Simulation summary

| Crystal | Theory | Remark | Result |
|---|---|---|---|
| amorphous Si72Y28 oxynitride with 42% N | r²SCAN with HSE06's shift | a learned potential made the glass | calculated optical gap E_opt from Tauc extrapolation 4.858 eV; n (λ = 633 nm) 1.866 |
| (Al2O3)0.639(SiO2)0.361 glass | r²SCAN with HSE06's shift | a learned potential made the glass | calculated optical gap E_opt from Tauc extrapolation 5.908 eV; n (λ = 633 nm) 1.642 |
| Si0.88Zr0.12O0.24N1.173 glass | r²SCAN with HSE06's shift | a learned potential made the glass | calculated optical gap E_opt from Tauc extrapolation 3.577 eV; n (λ = 633 nm) 2.062 |
| (SnO2)0.813(Ga2O3)0.099(ZnO)0.088 glass | r²SCAN with HSE06's shift | a learned potential made the glass | calculated optical gap E_opt from Tauc extrapolation 2.149 eV; n (λ = 633 nm) 2.085 |
| amorphous As40Ge25Se35 | r²SCAN with HSE06's shift | a learned potential made the glass; this method failed a lab check: Tauc gap, between like materials | calculated optical gap E_opt from Tauc extrapolation 1.049 eV |
| amorphous Si79P15Al6 oxide | r²SCAN with HSE06's shift | a learned potential made the glass | calculated optical gap E_opt from Tauc extrapolation 7.860 eV; n (λ = 633 nm) 1.462 |
| (Al2O3)0.644(HfO2)0.305(La2O3)0.051 glass | r²SCAN with HSE06's shift | a learned potential made the glass | calculated optical gap E_opt from Tauc extrapolation 5.958 eV; n (λ = 633 nm) 1.793 |
| (Al2O3)0.443(Y2O3)0.197(SiO2)0.361 glass | r²SCAN with HSE06's shift | a learned potential made the glass | calculated optical gap E_opt from Tauc extrapolation 6.078 eV; n (λ = 633 nm) 1.695 |
| amorphous Al74Si21Sc5 oxynitride with 14% N | r²SCAN with HSE06's shift | a learned potential made the glass | calculated optical gap E_opt from Tauc extrapolation 5.634 eV; n (λ = 633 nm) 1.731 |
| (TiO2)0.837(Al2O3)0.099(Bi2O3)0.035(Nb2O5)0.029 glass | r²SCAN with HSE06's shift | a learned potential made the glass | calculated optical gap E_opt from Tauc extrapolation 3.939 eV; n (λ = 633 nm) 2.326 |
| Si0.84Zr0.16O0.669N0.887 glass | r²SCAN with HSE06's shift | a learned potential made the glass | calculated optical gap E_opt from Tauc extrapolation 4.001 eV; n (λ = 633 nm) 1.940 |
| amorphous Si92B8 oxide | r²SCAN with HSE06's shift | a learned potential made the glass | calculated optical gap E_opt from Tauc extrapolation 8.247 eV; n (λ = 633 nm) 1.450 |
| amorphous Al67Hf27La6 oxide | r²SCAN with HSE06's shift | a learned potential made the glass | calculated optical gap E_opt from Tauc extrapolation 6.017 eV; n (λ = 633 nm) 1.832 |
| In9Ge23Sb5Se63 glass (at.%) | r²SCAN with HSE06's shift | a learned potential made the glass; this method failed a lab check: Tauc gap, between like materials | calculated optical gap E_opt from Tauc extrapolation 1.535 eV |
| amorphous Ge73Ga18Ta9 oxide | r²SCAN with HSE06's shift | a learned potential made the glass | calculated optical gap E_opt from Tauc extrapolation 4.592 eV; n (λ = 633 nm) 1.704 |
| Al0.56B0.44O0.766N0.49 glass | r²SCAN with HSE06's shift | a learned potential made the glass | calculated optical gap E_opt from Tauc extrapolation 5.137 eV; n (λ = 633 nm) 1.768 |
| (Ta2O5)0.381(Nb2O5)0.263(HfO2)0.305(Al2O3)0.051 glass | r²SCAN with HSE06's shift | a learned potential made the glass | calculated optical gap E_opt from Tauc extrapolation 4.370 eV; n (λ = 633 nm) 2.111 |
| Ge20Si20Te60 glass (at.%) | r²SCAN with HSE06's shift | a learned potential made the glass; this method failed a lab check: Tauc gap, between like materials | calculated optical gap E_opt from Tauc extrapolation 0.711 eV |
| Ge21As23Te56 glass (at.%) | r²SCAN with HSE06's shift | a learned potential made the glass; this method failed a lab check: Tauc gap, between like materials | calculated optical gap E_opt from Tauc extrapolation 0.549 eV |